The 12 Ga atoms in amorphous In-Ga-Zn oxide (In:Ga:Zn = 4:1:1) (defect-free, quenched sample 1) was studied in r2SCAN (remark: such values missed their lab check; a learned potential made the glass), where its all-site mean magnitude of C_Q (eQV_zz/h) for ⁷¹Ga equals 17.5 MHz, its mean absolute ⁷¹Ga quadrupolar coupling constant C_Q over the 6 sites coordinated by 4 O atoms equals 17.6 MHz and its mean absolute ⁷¹Ga quadrupolar coupling constant C_Q over the 6 sites coordinated by 5 O atoms equals 17.3 MHz.
Within r2SCAN, an O atom (bonded to 1 In and 3 Zn; to 1 In and 2 Zn without the defect; 2.60 Å from the defect) at interstitial H (charge -1; as H on metal; nearest metals Zn at 1.7 Å, In at 1.9 Å, Zn at 2.3 Å, Zn at 2.9 Å and Ga at 3.1 Å) in a-In–Ga–Zn–O with cation ratio In:Ga:Zn = 1:1:2 (remark: such values missed their lab check; a learned potential made the glass; usually not the lowest form at this charge; includes a lasting rearrangement of the glass) is found to have a ¹⁷O quadrupolar coupling constant C_Q of 1.57 MHz and a η$_Q$ of 0.59.
A C atom (bonded to H and 2 C, and to Ti of the surface) of intact adsorbed (benzene)(1,3-cyclohexadiene)ruthenium on clean TiN(100) slab (adsorbed at a surface density of 0.86 × 10¹⁴ per cm²) was studied in r2SCAN ΔSCF on r2SCAN+rVV10 geometries (remark: its lab check passed, but had no case like this; partly dissociated, with a bond stretched by over 18%), where its binding energy of the C 1s photoemission line (zero at the Fermi level, calibrated using one measured line) equals 284.52 eV.
The ligand transfer O* + Hhfac → O-H* + hfac*, which hands hfac to a top Al atom (originally bonded to 3 O) on clean surface of amorphous Al$_2$O$_3$ (1.11 nm² slab cell) was studied in r2SCAN+rVV10 (remark: not checked against measurements; no saddle was found; one patch of a glass that a learned potential made; the barrier from the intact adsorbed state is unknown), where its E$_{TS}$ − E$_{IS}$ equals 0.00 eV.
the transfer of one N(CH$_3$)$_2$ group from adsorbed Ta(N(CH$_3$)$_2$)4 to the Si-terminated TaSi$_2$(10-12) surface to leave adsorbed Ta(N(CH$_3$)$_2$)3 was studied in rev-vdW-DF2, where its breaking Ta-N bond distance at the TS equals 3.03 angstrom, its imaginary frequency of the transition state (magnitude, rigid slab) equals 182 1/cm, its net adsorbate charge at the transition state from Bader analysis equals -0.54 e and its ZPE correction to the forward barrier equals -0.02 eV.
O adatom layer on the (110) face of tungsten (slab cell with a surface area of 1.14 nm²) was studied in rev-vdW-DF2 (remark: the surface itself rearranges; lies above a mixture of thinner and denser layers in rev-vdW-DF2), where its work function at a coverage of 17.6 per nm² equals 6.85 eV and its average Bader charge per adsorbate at a coverage of 17.6 nm⁻² equals -1.03 e.
Tris(acetylacetonato)ruthenium adsorbed on AlN(0001) with θ(NH$_2$) = 0.75 and θ(NH$_3$) = 0.25 per top-layer Al atom (in-plane cell area 1.00 nm²) was studied in rev-vdW-DF2//r2SCAN+rVV10 (remark: not checked against measurements; crowded by its periodic images; the polar slab has an unscreened field), where its adsorption energy of the intact molecule, negative when bound equals -0.75 eV.
Within r2SCAN+rVV10, P42/nmc tetragonal ZrO$_2$:(Gd,F), Gd on 6.25% of cation sites, F on 3.12% of anion sites (fully relaxed Zr$_{30}$Gd$_2$O$_{62}$F$_2$ supercell, one special quasi-random structure) (remark: not checked against measurements) is found to have a pseudocubic lattice parameter, shortest axis of 5.107 angstrom, an intermediate pseudocubic lattice parameter of 5.116 angstrom and a long-axis lattice parameter of the pseudocubic cell of 5.217 angstrom.